Simulation summary

Formula	Case	Functional	Remark	Binding energy against the free atom (positive if bound) [eV]
isolated Ti adatom on clean m-HfO$_{2}$($\bar{1}$11)	unreacted with the surface	r2SCAN+rVV10	this method missed its lab check; rests on an intact structure that is metastable against reacting with the surface	2.79
single W adatom on Si(100)-(2×1):Cl (1 Cl per Si dimer atom)	including any reaction with the surface	DFT (PBEsol)	the same calculation in r2SCAN+rVV10 missed its lab check; an atom lies within the surface; it reacts with the surface, and a lower structure may well be missing	6.31